Within r2SCAN molecular dynamics, the recoil ejection of AlCl from the surface of reconstructed a-Al2O3 surface with OH, where Cl has displaced OH at 5.4 per square nanometre (kick along the outward normal to the group fragment of 1 Al and 1 Cl as a whole with ligands that it shared with its neighbours, which has 3 Al-O and 1 Cl-Al bonds to the surface and whose Al lies 3.80 Å below the highest atom, 1.11 nm² cell at 0 K, one trajectory after a recoil of 28.84 eV) (remark: a learned potential made the glass) is found to have a magnetic moment within the fragment of 1 Al and 1 Cl's atomic spheres (at 5.74 fs) of 0.00 μB, a magnetic moment within the fragment of 1 Al and 1 Cl's atomic spheres (at 11.6 fs) of 0.00 μB, a magnetic moment within the fragment of 1 Al and 1 Cl's atomic spheres (at 17.66 fs) of 0.00 μB, a magnetic moment within the fragment of 1 Al and 1 Cl's atomic spheres (at 24 fs) of 0.00 μB, a magnetic moment within the fragment of 1 Al and 1 Cl's atomic spheres (at 30.71 fs) of 0.00 μB and a magnetic moment within the fragment of 1 Al and 1 Cl's atomic spheres (at 39.05 fs) of 0.40 μB.
The recoil ejection of AlCl from the surface of initially bare Al(100), then modified (added Cl: 12.6 per nm²) (kick along the outward normal to the group fragment of 1 Al and 1 Cl as a whole with ligands that it shared with its neighbours, which has 4 Al-Al and 1 Cl-Al bonds to the surface and whose Al lies 3.74 Å below the highest atom, 1.27 nm² cell at 0 K, one trajectory after a recoil of 5.922 eV) was studied in r2SCAN molecular dynamics, where its magnetic moment within the fragment of 1 Al and 1 Cl's atomic spheres (at 13.66 fs) equals 0.00 μB, its magnetic moment within the fragment of 1 Al and 1 Cl's atomic spheres (at 27.33 fs) equals 0.00 μB, its magnetic moment within the fragment of 1 Al and 1 Cl's atomic spheres (at 40.22 fs) equals 0.00 μB, its magnetic moment within the fragment of 1 Al and 1 Cl's atomic spheres (at 59.1 fs) equals 0.00 μB, its magnetic moment within the fragment of 1 Al and 1 Cl's atomic spheres (at 74.43 fs) equals 0.00 μB and its magnetic moment within the fragment of 1 Al and 1 Cl's atomic spheres (at 94.52 fs) equals 0.00 μB.